First-principles data

Formula, Symmetry, Theory, Result
orthorhombic AuBa4Se3, #47, r2SCAN+rVV10, 5p-projected electron count per Ba site in the occupied bands 6.0; band center ε_5p − E_F of occupied Ba states -14.42 eV; 5d-projected electron count per Au site in the occupied bands 9.9; band center ε_5d − E_F of occupied Au states -5.02 eV; 4p-projected electron count per Se site in the occupied bands 5.4; band center ε_4p − E_F of occupied Se states -3.32 eV
monoclinic Al2Ti5, #12, r²SCAN, electric field gradient V_zz at Al 1.16 ×10²¹ V/m²; EFG asymmetry parameter η at the Al site 0.48; abs(C_Q) for Al 4.12 MHz; Al NQR frequency ν_NQR (highest line) 1.19 MHz
monoclinic HfAsO4F, #12, r²SCAN, VB1–VB2 splitting 0.04 eV
monoclinic SmTlSiSe4, #11, r2SCAN+rVV10, V/N 27.3 Å3/atom
tetragonal GaNi6Se2, #107, r²SCAN, 3d-projected electron count per Ni site in the occupied bands 8.9; band center ε_3d − E_F of occupied Ni states -1.95 eV; 4s-projected electron count per Ga site in the occupied bands 1.3; band center ε_4s − E_F of occupied Ga states -7.77 eV; 4p-projected electron count per Ga site in the occupied bands 2.6; band center ε_4p − E_F of occupied Ga states -4.26 eV
triclinic C36H26Cd2Cl4N8, #2, r2SCAN+rVV10, electric field gradient V_zz at Cd -7.99 ×10²¹ V/m²; EFG asymmetry parameter η at the Cd site 0.69
hexagonal PtScSi, #187, r²SCAN, average Bader volume of Sc 10.3 Å³; average Bader volume of Pt 24.3 Å³; average Bader volume of Si 15.4 Å³
orthorhombic La3As2Te, #71, r2SCAN+rVV10, small-sphere absorption in water over the 400–700 nm range 8.6 μm²/μm³; small-sphere absorption in water over the 700–1350 nm range 11 μm²/μm³
hexagonal Rh6LaGeAs3, #187, r²SCAN, bare conduction-electron plasma energy E_p 3.10 eV; ħω of the lowest plasmon 17.99 eV; absorptance averaged over the solar spectrum in the opaque limit 47 %; T_vis of a 10 nm film 18 %; width of the photon-energy range with hyperbolic dispersion 0.00 eV; ⟨ε_2^inter⟩ (800–2500 nm) 25
IrPd2Pt3, C2/m, r²SCAN, 5d-projected electron count per Ir site in the occupied bands 7.8; band center ε_5d − E_F of occupied Ir states -3.41 eV; 4d-projected electron count per Pd site in the occupied bands 9.2; band center ε_4d − E_F of occupied Pd states -2.80 eV; 5d-projected electron count per Pt site in the occupied bands 8.9; band center ε_5d − E_F of occupied Pt states -3.56 eV
monoclinic Nd2CeLa3N6, #12, r²SCAN, imaginary dielectric function ε_2 (interband only) at 0.5 eV 4.4; imaginary dielectric function ε_2 (interband only) at 0.75 eV 5.5; imaginary dielectric function ε_2 (interband only) at 1 eV 9.2; imaginary dielectric function ε_2 (interband only) at 1.25 eV 3.1; imaginary dielectric function ε_2 (interband only) at 1.5 eV 1.3; imaginary dielectric function ε_2 (interband only) at 2 eV 4.1
triclinic TiK2RbCl6, #1, r2SCAN+U+rVV10, Ti local moment 0.84 μ_B